First-principles data

RPBE on rescaled r²SCAN geometries gives the substitutional Mn-F pair (both on Cu sites) in Cu [#225] (108-site supercell) (remark: the same calculation in r2SCAN missed its lab check on indium's pairs in Cu and Ag) a binding energy of the lowest-energy configuration found (positive = attractive) of 0.280 eV.
optB88-vdW//rev-vdW-DF2 predicts that the reaction CO* → C* + O* on Mo(321) precovered with 9.0 CO per nm² (1.11 nm² cell) (remark: the same calculation in rev-vdW-DF2 missed its lab check on clean surfaces' barriers; the layer has a lower arrangement that the search missed; the surface itself rearranges; counts from the reactant's rearranged layer; the search may have missed a lower arrangement of the layer; no saddle was found on the path) has a gas-referenced peak energy of the proposed pathway relative to that on the bare surface of 0.32 eV.
r²SCAN+rVV10 gives Re_1 on Ir(111) an adatom–Ir bond length (shortest) at the most stable site of 2.33 angstrom, an elevation above the unadsorbed surface's outermost atom at the energetically lowest site of 1.69 angstrom, a Bader charge at the lowest-energy site of 0.48 e, a magnitude of the adatom's Hirshfeld magnetic moment (spin only) at the lowest-energy site of 0.00 μ_B and an energy of the hcp hollow relative to the fcc hollow of -0.126 eV.
detailed balance with unit sticking on r²SCAN+rVV10//rev-vdW-DF2 predicts that Al[CH3C(NCH3)2](CH3)2 adsorbed at the Al-terminated (100) facet of RuAl (Me-amd: N,N'-dimethylacetamidinate) (remark: the same calculation in rev-vdW-DF2 missed its lab check on binding energies) has a log10 of the desorption rate constant in s⁻¹ at 200 °C of 2.5.
r²SCAN+rVV10 gives the band of the Si-O stretch of OH bonded to Si (mixed with the motion of the slab's own bonds; the higher in wavenumber of 2 such; 2 modes per cell) at the reacting site after the step O-Ru(C5H5)* + HCOOH → O-Ru(O2CH)* + CpH (earlier: RuCp2 binds at O-H and loses Cp as CpH) on SiO2(101) (α-cristobalite, 4.9 single silanols/nm²) (1.6 nm² cell) (remark: such values missed their lab check in r2SCAN+rVV10; the product may have lower forms) a harmonic band position averaged over modes with intensities as weights of 977 1/cm and a harmonic frequency with H replaced by D of 953 1/cm.
DFT-HSE06 gives La replacing Hf next to the H interstitial in HfO4Zr [#7] (polar orthorhombic phase, Hf and Zr in alternate (001) planes, charge -1, spin 1/2, about C1 symmetry, nucleus: Zr with 7 O at 2.03 to 2.30 Å, 3.53 Å from the atom with the most spin) (remark: hardly checked against measurements for such a metal; this charge is never the stable one; much of the isotropic part may be the PAW potential's error; the isotropic part is numerically unsure by about 3 MHz; the orbital term is left out, and may be large; the isotropic part lacks core polarization) an a_iso(⁹¹Zr) of -11.6 MHz.
DFT-r2SCAN predicts that Hf replacing La next to a La monovacancy in hexagonal La2O3 (charge 0, on the O site with 4 La at 2.37 to 2.45 Å, atom: O with 3 La at 2.28 to 2.32 Å, 2.5 Å from the defect) has a net Bader charge on O in the ground state of -1.33 e and a shift in the QTAIM atomic charge of O from its value in the defect-free crystal of 0.03 e.
r²SCAN on r²SCAN+rVV10 geometries gives one Cl2 molecule in amorphous GeSe2 (at one cell's lowest site, centred 2.97 Å from the nearest atom of the undisturbed glass, closest contact Cl to Se 2.90 Å) (remark: not checked against measurements; a learned potential made the glass; for the intact gas, which may also react with the glass) a binding energy of the dissolved species in the host (free gas as zero, negative if bound) of 0.13 eV.
HSE06 on r²SCAN geometries predicts that a Zn atom (bonded to 4 O; 3.91 Å from the defect) at an O vacancy with one H 2.3 Å away (charge -1; as H on metal; the missing O was bonded to 1 Ga and 3 Zn; the metals nearest to the vacant site are Zn at 1.3 Å, Ga at 1.5 Å, Zn at 2.0 Å, Zn at 2.4 Å and Zn at 3.5 Å) in amorphous Ga-Zn oxide (Ga:Zn = 1:5) (remark: such values missed their lab check; a learned potential made the glass; metals trap two of the electrons, and in HSE06 such forms are almost never as stable as charge +1) has a ⁶⁷Zn C_Q of -15.0 MHz.
r²SCAN+rVV10 gives the reaction In(CH3)2* → InCH3* + CH3* (decomposition of an adsorbed fragment; the group's CH3 moves to a surface Al atom that is three or more bonds from its site, and its In atom bonds to a surface As atom that is two bonds from its site) at two bonded surface atoms (Al-CH3 and As-In(CH3)2) on otherwise bare AlAs(110) (1.36 nm² cell) a ZPE correction to the barrier of 0.00 eV and a ΔE_ZPE of the reaction of 0.01 eV.
r²SCAN ΔSCF on r²SCAN+rVV10 geometries predicts that a surface Hf atom (bonded to 3 O and 4 F, and to I of the adsorbate; 2.3 Å below the adsorbate-free surface's top heavy atom) beside intact adsorbed HfI4 on HfO2(-111) (monoclinic, fluorinated, F coverage 18.3 nm⁻²) (coverage 0.76 per nm²) (remark: its lab check passed, but had no case like this; the surface is metastable, as it has a lower form; its calibration, in a metal, may not carry over; at best metastable, as a reacted form is lower; a bond of the surface opens; less sure, as electrons probably drifted into a level that the hole pulls down; less sure for a transition metal in a compound) has a Hf 4f7/2 core ionization energy (relative to the vacuum level of the surface with no adsorbate, calibrated using one experimental peak) of 24.43 eV.
r²SCAN+rVV10 predicts that double-layer WSSe with AbA BcB stacking order and Se-terminated outer surfaces (planes Se, W, S, S, W, Se) (at +4% biaxial strain, sites lettered from the bottom, anions in capitals) (remark: not checked against measurements) has a net number of electrons transferred per unit area from the lower layer to the upper layer of 2.42 ×10¹² cm⁻².
rev-vdW-DF2 gives an ordered monolayer of the carboxylic acid C7H5F9O2 (R-COOH → RCOO* + H*, R = 1H,1H,2H,2H-perfluorohexyl, H* on a surface anion) on adsorbate-free monoclinic ZrO2(-111) surface (3.38 molecules per nm², 3 per cell) (remark: this kind of calculation missed its lab check; such tilts were far too large) a mean θ_tilt (tail axis to surface normal) of 37.7 deg.
harmonic transition-state theory on RPBE//rev-vdW-DF2 predicts that SiCl4* → SiCl3* + Cl* on Si-terminated NiSi2(111) with 13.0 Si/nm² preadsorbed (1.15 nm² cell) (remark: the saddle is mainly another motion than the bond's breaking) has a log10 of the reaction probability per incident gas molecule at 300 °C of -13.4.
DFT-r2SCAN predicts that an O atom (bonded to 2 Ga and 1 Zn; 2.49 Å from the defect) at an O vacancy (charge +2; the missing O was bonded to 2 Ga and 1 Zn; nearest metals Ga at 2.0 Å, Zn at 2.2 Å, Ga at 2.2 Å, Ga at 2.9 Å and Ga at 2.9 Å) in amorphous In-Ga-Zn-O (In:Ga:Zn = 1:3:2) (remark: not checked against measurements; a learned potential made the glass; without the cell's charged background, about 0.2 eV higher per unit of positive charge; with the core hole its sign may differ) has an initial-state oxygen 1s core-electron binding energy minus its mean value in the film without defects of 0.41 eV and an initial-state ΔBE(O 1s) vs. the same atom without the defect of 0.67 eV.
DFT-r2SCAN predicts that an O atom (bonded to 1 In and 2 Ga at 1.86 to 2.09 Å) (the higher in coupling of 2 such) in In-Ga-O in the amorphous phase (In:Ga at. ratio 1:2) (defect-free, quenched sample 8) (remark: such values missed their lab check; a learned potential made the glass) has a ¹⁷O quadrupole coupling constant (C_Q) of 4.82 MHz and an EFG asymmetry parameter η of 0.62.